Calculated properties

Calculations on C on O's site next to Cl on O's site in monoclinic ZrO2 [P21/c] (charge -2, spin 1/2, on the O site with 4 Zr at a mean 2.21 Å and the O site with 3 Zr at a mean 2.09 Å, about C1 symmetry, nucleus: Zr with 7 O at 2.06 to 2.28 Å, 3.11 Å from the atom with the most spin) with hybrid DFT (HSE06) (remark: not checked against measurements; the sign means little, as η is near 1) yield a quadrupolar coupling constant of ⁹¹Zr of 7.17 MHz and a nuclear quadrupole coupling asymmetry η of 0.98.